Simulation summary

A substitutional Cu impurity at the Ni site (Cu_{Ni}) (12-fold site) in Ti3Ni4 (#148) (1 out of 16) was studied in DFT (PBE), where its ΔE_sub equals 0.65 eV.

A substitutional As impurity at the Te site (As_{Te}) in palladium ditelluride (#205) (1 out of 16) was studied in DFT-LDA (remark: doubtful: it includes the strain energy of another functional's geometry), where its ΔE_sub equals 0.29 eV.

Within DFT (PBEsol), Ga substituting for Zn (site 2 of 2) in HgCdZn2S4 (P3m1) (1 in 8) is found to have a ΔE_sub of 1.07 eV.

Within MACE-MPA-0 (machine-learned potential), a substitutional N impurity at the C site (N_{C}) in Ti4Al2BC (#164) (1 out of 4) is found to have a ΔE_sub of -1.79 eV.

Within PET-OMat-S (machine-learned potential), a substitutional Cd impurity at the Ag site (Cd_{Ag}) (next to 1 Ag, 7 Cu and 4 Sn) in AuAg3Cu8Sn4 (#8) (1 out of 6) is found to have a ΔE_sub of 0.24 eV.

Within PET-OMat-S (machine-learned potential), In substituting for Si (site 1 of 2) in Sn2GeSi3N8 (C2) (1 in 6) is found to have a ΔE_sub of 4.13 eV.

A substitutional Se impurity at the S site (Se_{S}) (next to 3 Cd and 1 Mn) in Cd2MnS3 (#156) (1 out of 12) was studied in DFT (PBEsol) (remark: not the ground state; doubtful: it includes the strain energy of another functional's geometry), where its ΔE_sub equals 0.31 eV.

A substitutional Cl impurity at the S site (Cl_{S}) (next to 1 Be and 3 Zn) in Mg2BeZn2S5 (#160) (1 out of 20) was studied in DFT-LDA (remark: doubtful: it includes the strain energy of another functional's geometry), where its ΔE_sub equals 2.05 eV.